bare TiN(100), reaction benzaldehyde → C7H5O* + H* (by C-H scission, with the H going to the surface's N), 1.16 nm² cell / r²SCAN+rVV10 / length of the new H-N bond in the product 1.05 Å
amorphous Si3N4, surface groups: 4.3 NH2/nm² + 4.3 NH/nm², reaction C2H5S2* → C2H4S + S* + H* at a full inhibitor layer of 1,2-ethanedithiol (bound by ethanedithiol + NH2* → C2H5S2* + NH3; 3.4 per nm²), slab cell with a surface area of 1.16 nm² / r²SCAN+rVV10 (remark: its edge-sharing tetrahedra may be unusually reactive; one patch of a glass that a learned potential made; other bonds change too; the reference surface relaxed to a lower form; the slab has a lower form) / length of the new H-N bond in the product 1.02 Å